Calculated properties

PrHo₃S₆ (space group P2₁/m, monoclinic), magnesium at the holmium position (Mg_Ho), 2e Wyckoff site, (x, y, z) = (0.16, 0.25, 0.59)
functional: HSE06
remark: 4f levels left out
transition level above valence band (+1/-1): 0.29 eV
transition level below conduction band (+1/-1): 1.50 eV

Cs3ZnH5 (space group I4/mcm), Mg on Zn's site
functional: HSE06
transition level above valence band (+2/0): 0.75 eV
transition level below conduction band (+2/0): 2.95 eV

PdGeO₄ (space group C2/m, monoclinic), oxygen vacancy (V_O), Wyckoff site 4i, x = 0.11, y = 0, z = 0.38
functional: HSE06
remark: further charges may be stable
transition level above valence band (+2/+1): 0.20 eV
transition level below conduction band (+2/+1): 2.91 eV
transition level above valence band (+1/0): 1.83 eV
transition level below conduction band (+1/0): 1.28 eV

pseudobrookite-type Al₂TiO₅, fluorine at the oxygen position (F_O), Wyckoff position 8f (0, 0.04, 0.62)
functional: r2SCAN with HSE06 band edges
transition level above valence band (+1/0): 3.83 eV
transition level below conduction band (+1/0): 0.93 eV

xenotime TbPO₄, interstitial oxygen (Oᵢ)
functional: r2SCAN with HSE06 band edges
remark: 4f levels left out
transition level above valence band (+1/0): 1.07 eV
transition level below conduction band (+1/0): 6.81 eV
transition level above valence band (0/-1): 3.76 eV
transition level below conduction band (0/-1): 4.12 eV
transition level above valence band (-1/-2): 3.88 eV
transition level below conduction band (-1/-2): 4.00 eV

LuNbO₄ (space group P2/c, monoclinic), oxygen vacancy (V_O), 4g (0.26, 0.44, 0.98)
functional: HSE06
remark: further charges may be stable
transition level above valence band (+2/+1): 3.62 eV
transition level below conduction band (+2/+1): 1.35 eV
transition level above valence band (+1/0): 3.72 eV
transition level below conduction band (+1/0): 1.25 eV

Zn₃(AsO₄)₂ (space group P2₁/c, monoclinic), nitrogen at the oxygen position (N_O), 4e Wyckoff site, (x, y, z) = (0.18, 0.63, 0.75)
functional: r2SCAN with HSE06 band edges
transition level above valence band (0/-1): 2.50 eV
transition level below conduction band (0/-1): 1.88 eV

K₃PaSn₂S₆ (space group C2/m, monoclinic), antimony at the tin position (Sb_Sn)
functional: DD-RSH-CAM
transition level above valence band (+1/0): 0.89 eV
transition level below conduction band (+1/0): 1.76 eV